| Crystal | System | Functional | Remark | Result |
|---|---|---|---|---|
| amorphous In-Ga-Zn oxide (In:Ga:Zn = 10:1:1) | O atom (of a hydroxyl; neighbours In at 2.24 Å (which has 6 O), In at 2.40 Å (6 O), In at 2.44 Å (6 O); H at 0.967 Å; 0.97 Å from the defect) at an O vacancy holding two H (charge +2; as one H on metal and a hydroxyl; the missing O was bonded to 4 In; nearest metals In at 2.1 Å, In at 2.2 Å, In at 2.3 Å, In at 2.3 Å and In at 3.4 Å) | r²SCAN | such values missed their lab check; a learned potential made the glass | quadrupole coupling C_Q of ¹⁷O -6.50 MHz; field-gradient asymmetry η 0.79 |
| InGaZnO4 in the amorphous phase | O atom (bonded to 1 In, 1 Ga and 2 Zn at 1.90 to 2.21 Å), pristine structure from quench run 7 | r²SCAN | such values missed their lab check; a learned potential made the glass | quadrupole coupling C_Q of ¹⁷O 1.75 MHz; field-gradient asymmetry η 0.42 |
| amorphous oxide with a metal composition of In:Ga:Zn = 1:4:1 | O atom (bonded to 2 Ga and 2 Zn; 2.92 Å from the defect) at interstitial H (charge +1; as a hydroxyl; nearest metals Ga at 2.3 Å, Zn at 2.5 Å, Ga at 2.5 Å, Ga at 2.5 Å and Zn at 2.8 Å) | r²SCAN | such values missed their lab check; a learned potential made the glass | quadrupole coupling C_Q of ¹⁷O -2.87 MHz; field-gradient asymmetry η 0.74 |
| Ga2O3 in the amorphous phase | O atom (bonded to 3 Ga at 1.87 to 2.08 Å), pristine structure from quench run 4 | r²SCAN | such values missed their lab check; a learned potential made the glass; the sign means little, as η is near 1 | quadrupole coupling C_Q of ¹⁷O -4.39 MHz; field-gradient asymmetry η 0.90 |
| amorphous In-Ga-Zn oxide (In:Ga:Zn = 3:1:2) | O atom (bonded to 2 In and 1 Ga; to 2 In, 1 Ga and 1 Zn without the defect; 3.66 Å from the defect) at an O vacancy (charge +2; the missing O was bonded to 1 In, 1 Ga and 2 Zn; nearest metals Zn at 2.6 Å, Zn at 2.9 Å, Ga at 3.1 Å, In at 3.1 Å and In at 3.4 Å) | HSE06 on r²SCAN geometries | such values missed their lab check; a learned potential made the glass; includes a lasting rearrangement of the glass | quadrupole coupling C_Q of ¹⁷O 3.44 MHz |
| amorphous In-Ga-Zn oxide (In:Ga:Zn = 5:1:3) | O atom (bonded to 2 In and 2 Zn; 3.50 Å from the defect) at an O vacancy (charge 0; the missing O was bonded to 2 In, 1 Ga and 1 Zn; nearest metals Ga at 1.7 Å, Zn at 1.7 Å, In at 2.5 Å, In at 3.0 Å and Ga at 3.5 Å) | r²SCAN | such values missed their lab check; a learned potential made the glass | quadrupole coupling C_Q of ¹⁷O -0.93 MHz; field-gradient asymmetry η 0.77 |
| amorphous oxide with a metal composition of In:Ga:Zn = 1:2:1 | O atom (bonded to 1 In, 1 Ga and 2 Zn; 3.97 Å from the defect) at an O vacancy holding one H (charge +1; as H on metal; the missing O was bonded to 1 In, 1 Ga and 1 Zn; nearest metals Ga at 1.7 Å, Zn at 1.9 Å, In at 2.9 Å, Zn at 3.5 Å and Ga at 3.5 Å) | HSE06 on r²SCAN geometries | such values missed their lab check; a learned potential made the glass; includes a lasting rearrangement of the glass | quadrupole coupling C_Q of ¹⁷O 2.70 MHz |
| amorphous In-Ga oxide (In:Ga = 2:1) | O atom (bonded to 2 In and 1 Ga; 1.62 Å from the defect) at interstitial H (charge -1; as a hydroxyl; nearest metals Ga at 2.4 Å, In at 2.7 Å, In at 2.8 Å, In at 2.8 Å and In at 3.2 Å) | HSE06 on r²SCAN geometries | such values missed their lab check; a learned potential made the glass; it may ionize in a larger cell; metals trap two of the electrons, and in HSE06 such forms are almost never as stable as charge +1 | quadrupole coupling C_Q of ¹⁷O 2.31 MHz |
| amorphous In-Ga-Zn oxide (In:Ga:Zn = 3:1:1) | O atom (bonded to 1 In, 1 Ga and 2 Zn; 3.56 Å from the defect) at an O vacancy holding one H (charge +1; as H on metal; the missing O was bonded to 2 In and 1 Zn; nearest metals In at 1.9 Å, In at 2.2 Å, Zn at 3.0 Å, Ga at 3.2 Å and In at 3.7 Å) | LAK on r²SCAN geometries | such values missed their lab check; a learned potential made the glass; includes a lasting rearrangement of the glass | quadrupole coupling C_Q of ¹⁷O 1.79 MHz |
| amorphous oxide with a metal composition of In:Ga:Zn = 4:2:3 | O atom (bonded to 1 In and 2 Zn; 3.66 Å from the defect) at an O vacancy (charge +2; the missing O was bonded to 3 In; nearest metals In at 2.3 Å, In at 2.4 Å, In at 2.7 Å, Ga at 3.0 Å and Zn at 3.1 Å) | LAK on r²SCAN geometries | such values missed their lab check; a learned potential made the glass; includes a lasting rearrangement of the glass | quadrupole coupling C_Q of ¹⁷O 3.34 MHz |
| amorphous InZnO_x (In/Zn = 1/1) | O atom (bonded to 2 In and 2 Zn at 1.95 to 2.22 Å), pristine structure from quench run 1 | r²SCAN with semicore states | such values missed their lab check; a learned potential made the glass | quadrupole coupling C_Q of ¹⁷O 2.82 MHz |
| amorphous oxide with a metal composition of In:Ga:Zn = 1:3:6 | O atom (bonded to 2 Ga and 1 Zn at 1.83 to 1.96 Å), pristine structure from quench run 1 | LAK on r²SCAN geometries | such values missed their lab check; a learned potential made the glass | quadrupole coupling C_Q of ¹⁷O 5.84 MHz |
| amorphous InZnO_x (In/Zn = 1/2) | O atom (bonded to 2 In and 2 Zn; 2.69 Å from the defect) at an O vacancy holding two H (charge 0; as two H on metals; the missing O was bonded to 4 In; nearest metals In at 2.3 Å, In at 2.6 Å, In at 2.6 Å, In at 2.8 Å and Zn at 3.0 Å) | HSE06 on r²SCAN geometries | such values missed their lab check; a learned potential made the glass | quadrupole coupling C_Q of ¹⁷O 3.72 MHz |
| amorphous oxide with a metal composition of In:Ga:Zn = 2:2:1 | O atom (bonded to 3 In and 1 Ga; 3.66 Å from the defect) at interstitial H (charge +1; as a hydroxyl; nearest metals In at 2.6 Å, Ga at 2.6 Å, In at 2.7 Å, Ga at 2.7 Å and Ga at 3.0 Å) | HSE06 on r²SCAN geometries | such values missed their lab check; a learned potential made the glass | quadrupole coupling C_Q of ¹⁷O 3.66 MHz |
| amorphous InGaO_x (In/Ga = 1/1) | O atom (bonded to 1 In and 2 Ga; 3.01 Å from the defect) at an O vacancy holding one H (charge +1; as H on metal; the missing O was bonded to 3 In and 1 Ga; nearest metals Ga at 1.9 Å, In at 2.2 Å, In at 2.5 Å, In at 2.8 Å and In at 3.2 Å) | HSE06 on r²SCAN geometries | such values missed their lab check; a learned potential made the glass | quadrupole coupling C_Q of ¹⁷O 5.44 MHz |
| amorphous oxide with a metal composition of In:Ga:Zn = 5:1:6 | O atom (bonded to 1 In and 3 Zn at 1.91 to 2.19 Å), pristine structure from quench run 1 | LAK on r²SCAN geometries | such values missed their lab check; a learned potential made the glass | quadrupole coupling C_Q of ¹⁷O 1.30 MHz |
| amorphous In-Ga-Zn oxide (In:Ga:Zn = 1:1:2) | O atom (bonded to 4 Zn; 3.38 Å from the defect) at an O vacancy holding two H (charge +2; as one H on metal and a hydroxyl; the missing O was bonded to 2 In and 2 Zn; nearest metals Zn at 1.8 Å, In at 2.1 Å, In at 2.4 Å, Zn at 3.0 Å and Ga at 3.4 Å) | HSE06 on r²SCAN geometries | such values missed their lab check; a learned potential made the glass | quadrupole coupling C_Q of ¹⁷O 2.11 MHz |
| amorphous InZnO_x (In/Zn = 2/1) | O atom (bonded to 2 In and 2 Zn at 1.93 to 2.39 Å), pristine structure from quench run 1 | LAK on r²SCAN geometries | such values missed their lab check; a learned potential made the glass | quadrupole coupling C_Q of ¹⁷O 1.13 MHz |
| amorphous InGaO_x (In/Ga = 1/2) | O atom (bonded to 3 Ga at 1.87 to 1.94 Å), pristine structure from quench run 2 | HSE06 on r²SCAN geometries | such values missed their lab check; a learned potential made the glass | quadrupole coupling C_Q of ¹⁷O 5.07 MHz |
| amorphous In-Ga-Zn oxide (In:Ga:Zn = 4:1:1) | O atom (bonded to 1 In and 2 Ga; 3.12 Å from the defect) at interstitial H (charge +1; as a hydroxyl; nearest metals Ga at 2.5 Å, In at 2.5 Å, In at 2.5 Å, Zn at 2.7 Å and In at 3.3 Å) | r²SCAN | such values missed their lab check; a learned potential made the glass; the sign means little, as η is near 1 | quadrupole coupling C_Q of ¹⁷O 4.37 MHz; field-gradient asymmetry η 0.91 |
| amorphous InZnO_x (In/Zn = 5/1) | O atom (bonded to 3 In and 1 Zn; 2.80 Å from the defect) at an O vacancy (charge +2; the missing O was bonded to 4 In; nearest metals In at 2.1 Å, In at 2.2 Å, In at 2.4 Å, In at 2.8 Å and In at 3.6 Å) | HSE06 on r²SCAN geometries | such values missed their lab check; a learned potential made the glass | quadrupole coupling C_Q of ¹⁷O 5.21 MHz |
| amorphous oxide with a metal composition of In:Ga:Zn = 1:3:2 | O atom (bonded to 1 In, 1 Ga and 1 Zn at 1.83 to 2.13 Å), pristine structure from quench run 7 | r²SCAN with semicore states | such values missed their lab check; a learned potential made the glass | quadrupole coupling C_Q of ¹⁷O 4.75 MHz |
| amorphous InGaO_x (In/Ga = 3/1) | O atom (bonded to 4 In; 3.53 Å from the defect) at interstitial H (charge -1; as a hydroxyl; nearest metals In at 2.6 Å, Ga at 2.8 Å, Ga at 2.8 Å, In at 2.9 Å and Ga at 3.0 Å) | HSE06 on r²SCAN geometries | such values missed their lab check; a learned potential made the glass; it may ionize in a larger cell; metals trap two of the electrons, and in HSE06 such forms are almost never as stable as charge +1 | quadrupole coupling C_Q of ¹⁷O -2.37 MHz |
| amorphous GaZnO_x (Ga/Zn = 2/1) | O atom (bonded to 2 Ga and 1 Zn; 3.24 Å from the defect) at an O vacancy holding one H (charge -1; as H on metal; the missing O was bonded to 3 Ga; nearest metals Ga at 1.4 Å, Ga at 1.6 Å, Ga at 2.2 Å, Ga at 3.4 Å and Zn at 3.4 Å) | r²SCAN | such values missed their lab check; a learned potential made the glass; metals trap two of the electrons, and in HSE06 such forms are almost never as stable as charge +1 | quadrupole coupling C_Q of ¹⁷O 5.62 MHz; field-gradient asymmetry η 0.63 |
| amorphous oxide with a metal composition of In:Ga:Zn = 2:1:2 | O atom (neighbours Ga at 1.83 Å (which has 4 O), Ga at 1.86 Å (3 O), Zn at 1.93 Å (4 O); 2.71 Å from the defect) at an O vacancy (charge 0; the missing O was bonded to 3 In and 1 Ga; nearest metals Ga at 1.8 Å, In at 2.0 Å, In at 2.4 Å, In at 2.5 Å and Ga at 3.5 Å) | HSE06 on r²SCAN geometries | such values missed their lab check; a learned potential made the glass | quadrupole coupling C_Q of ¹⁷O 4.20 MHz; field-gradient asymmetry η 0.41 |
| amorphous oxide with a metal composition of In:Ga:Zn = 3:2:1 | O atom (bonded to 3 In and 1 Ga; 3.03 Å from the defect) at interstitial H (charge -1; as a hydroxyl; nearest metals Ga at 2.4 Å, Zn at 2.6 Å, In at 2.7 Å, Ga at 2.8 Å and In at 2.9 Å) | r²SCAN | such values missed their lab check; a learned potential made the glass; it may ionize in a larger cell; metals trap two of the electrons, and in HSE06 such forms are almost never as stable as charge +1 | quadrupole coupling C_Q of ¹⁷O -2.11 MHz; field-gradient asymmetry η 0.49 |
| amorphous InZnO_x (In/Zn = 1/3) | O atom (bonded to 1 In and 3 Zn; 2.86 Å from the defect) at an O vacancy holding one H (charge +1; as H on metal; the missing O was bonded to 2 In and 1 Zn; nearest metals Zn at 1.8 Å, In at 2.1 Å, Zn at 2.7 Å, In at 2.7 Å and Zn at 2.9 Å) | HSE06 on r²SCAN geometries | such values missed their lab check; a learned potential made the glass; includes a lasting rearrangement of the glass | quadrupole coupling C_Q of ¹⁷O 2.89 MHz |
| amorphous GaZnO_x (Ga/Zn = 1/5) | O atom (bonded to 1 Ga and 3 Zn; 2.44 Å from the defect) at an O vacancy holding one H (charge -1; as H on metal; the missing O was bonded to 2 Ga and 1 Zn; nearest metals Ga at 1.7 Å, Zn at 1.8 Å, Ga at 2.5 Å, Zn at 3.1 Å and Zn at 3.3 Å) | HSE06 on r²SCAN geometries | such values missed their lab check; a learned potential made the glass; metals trap two of the electrons, and in HSE06 such forms are almost never as stable as charge +1; the sign means little, as η is near 1 | quadrupole coupling C_Q of ¹⁷O 3.23 MHz |
| amorphous GaZnO_x (Ga/Zn = 1/2) | O atom (bonded to 2 Ga and 2 Zn; 3.69 Å from the defect) at an O vacancy holding two H (charge +2; as one H on metal and a hydroxyl; the missing O was bonded to 1 Ga and 3 Zn; nearest metals Ga at 1.9 Å, Zn at 1.9 Å, Zn at 2.1 Å, Zn at 2.8 Å and Zn at 3.3 Å) | LAK on r²SCAN geometries | such values missed their lab check; a learned potential made the glass | quadrupole coupling C_Q of ¹⁷O 3.60 MHz |